rock-salt rubidium chloride [#225], biaxially strained by +3% in the (001) plane
functional: HSE06 hybrid DFT
calculated band-gap energy: 6.07 eV
experimental value: unstrained RbCl (NaCl structure, Fm-3m): band gap = 8.5 eV